First-principles data

## InGaPSb in No. 25
PBE+D3(BJ) results
calculated bandgap: 0.00 eV

## Hf2ZrNbTi4Si8 in No. 25
PET-OMat-S (machine-learned potential) results
remark: doubtful: the cell and its end members may not have kept one structure
energy of mixing ΔE_mix (reference states: Zr3NbTi4Si8 and Hf3NbTi4Si8, both in space group Pmm2): 0.446 meV atom⁻¹

## Sr2N in No. 166, (11-20) slab, film thickness 3.8 Å
PBE results
E_vac − E_F: 1.36 eV

## SnSSe in Imma, (110) surface, 10.6 Å film
LDA results
ionisation energy: 6.02 eV

## W2Se3Te in No. 156
HSE03 results
calculated largest energy gap near the Fermi level: 1.167 eV
calculated HOMO-LUMO energy gap ΔE_HL: 1.167 eV

## In3GaO6 in No. 146
PBEsol results
V/N: 11.9 Å3/atom

## MnP-type NiSi in Pnma, (001) surface, 5.6 Å film
PBEsol results
E_vac − E_F: 4.42 eV
measured: NiSi (Pnma): work function 4.84 eV

## ZrSnSe2S2 in P2/m, sheet, 3 layers
PBE+D3(BJ) results
density of states N(E) averaged over approximately E_F ± 0.2 eV: 0.181 states/eV per atom

## gamma-CuBr in F-43m, (110) surface, 11.8 Å film
PBEsol results
remark: doubtful: the cells may differ in a second way, such as a distortion that only some of them made, so their differences needn't come from the stated change
ionisation energy: 5.28 eV

## SrNiO2 in Cmcm, (001) surface, 7.4 Å film
r2SCAN results
ionisation energy: 3.23 eV

## AuZn in R-3m
AM05 results
density of states N(E) averaged over approximately E_F ± 0.4 eV: 0.277 states/eV per atom

## Ti3Se4Te2 in No. 164, neutral missing Se atom (VSe) (site 1 of 2), 36 atoms per supercell, pure elements as reference
PET-OMat-S (machine-learned potential) results
remark: doubtful: it includes the strain energy of another functional's geometry
E_form: 2.27 eV

## Ag6SiSb in No. 25
PBE results
V/N: 18.7 Å3/atom

## Zn2SO in No. 123, (110) slab, film thickness 9.5 Å
revPBE results
ionisation energy: 5.27 eV

## Al2SeS in No. 160, Br substitutional on S (BrS) (site 1 of 2), 1-in-8 replacement
PBE+D3(BJ) results
remark: doubtful: the moment doesn't fit the electron count, so bands are partly filled on this k-mesh
M_tot per cell: 0.875 Bohr magnetons
maximum site-projected spin moment: 0.047 Bohr magnetons

## BaPI in No. 9, (010) slab, film thickness 10.2 Å
PBE results
remark: doubtful: the cells may differ in a second way, such as a distortion that only some of them made, so their differences needn't come from the stated change
γ_surf: -0.45 J/m^2